Simulation summary

[PET-OMAD-S (machine-learned potential)] CaAl2HfO6 (Imm2), +1.2% uniaxial strain along [100]: total energy per atom referenced to zero strain = 1.231 meV per atom, uniaxial normal stress (compression negative) = 3.297 GPa
[WC] LiVF3 (R-3), -1.5% biaxial strain in the (0001) plane: net magnetic moment μ = 0.00 Bohr magnetons per atom
[PET-OMat-S (machine-learned potential)] CuAu-ordered Ga2PAs: minimum optical phonon frequency ω_min at the Γ point (imaginary modes negative) = 83.63 cm-1
[DFT (LDA)] Ca2TiSiO6 (P4/mmm), P4/mmm-ordered, unlike-pair fraction 67% (remark: doubtful: it includes the strain energy of another functional's geometry): relative energy vs. Fm-3m ordering = 31.51 meV per atom
[LAK] Ba2TiSnO6 (P4/mmm), +4.5% uniaxial strain along [110], other dimensions held (remark: doubtful): reciprocal of the direction-averaged inverse hole effective mass = 1.345 m_e
[DFT-r2SCAN] TaW5N6 (C2/m): DOS within ~0.4 eV of EF = 0.362 states/eV per atom
[PET-MAD-S 1.6 (machine-learned potential)] Ca2SnGeF8 (P4mm) (remark: doubtful: it includes the strain energy of another functional's geometry): ΔHf = -3.19 eV per atom
[DFT-PBE] FePtPdNi (Pmmm), -1.2% isotropic strain within the (010) plane: net magnetic moment μ = 1.18 Bohr magnetons per atom
[LAK] CoPt2NiGe4 (Pm), +1.6% uniaxial strain along [100], other dimensions held: DOS within ~0.2 eV of EF = 0.338 states/eV per atom
[DFT-PBE] CdZn3O4 (Cm): reciprocal of the direction-averaged inverse hole effective mass = 0.231 m_e
[DFT-HSE06] InAlAsSb (Pmm2), +1% biaxial (001) strain at constant perpendicular cell length: calculated Eg = 0.51 eV
[r2SCAN+rVV10] Ge2Ga2S5 (P-3m1): DOS within ~0.2 eV of EF = 0.083 states/eV per atom
[DFT-PBE] TiTaO4 (Cmmm) (remark: doubtful: it includes the strain energy of another functional's geometry): ΔHf = -2.82 eV per atom
[PET-OMat-S (machine-learned potential)] TaVN2 (P4/mmm), 2.5 GPa: V/N = 9.9 Å^3/atom
[DFT-PBEsol] Sc6InN7 (R-3m), -2% biaxial strain in the (0001) plane: total energy per atom referenced to zero strain = 14.62 meV per atom, mean in-plane stress (negative in compression) = -10.35 GPa
[DFT-PBEsol] GeSiO4 (Cmmm), -2% uniaxial strain along [100]: V/N = 8.5 Å^3/atom